First-principles data

- ZnCo2Y (R3m, No. 160), (11-20) slab, slab thickness = 4.0 Å: HISS (remark: doubtful) work function 3.92 eV
- Mn3CrTe8 (R-3m, No. 166), 2D sheet, 2-layer: r2SCAN+rVV10 net magnetic moment 0.97 μB/atom
- Sn4CuRu (Fmmm, No. 69), Pb_Sn, 1 out of 16: r2SCAN+rVV10 density of states within about 0.4 eV of the Fermi level 0.369 states/eV per atom
- Pd8W (I4/mmm, No. 139), (110) slab, slab thickness = 5.8 Å: PBEsol surface energy 1.77 J/m2
- Rh9Nb2Sc (P4/mmm, No. 123), neutral N_i, 48-atom simulation cell, with respect to the elemental phases: HSE06 (remark: doubtful: it includes the strain energy of another functional's geometry) formation energy 0.19 eV
- In3SeF7 (P3m1, No. 156), 2D sheet, 2-layer: OFR2 (remark: doubtful) ionization energy 7.22 eV
- Al3ZnNi4 (P4/mmm, No. 123), (110) slab, slab thickness = 4.0 Å: r2SCAN (remark: doubtful) density of states within about 0.2 eV of the Fermi level 0.629 states/eV per atom
- AlCuNiZr (F-43m, No. 216), Ga_Al, 1 out of 8: HSE06 substitution energy 0.14 eV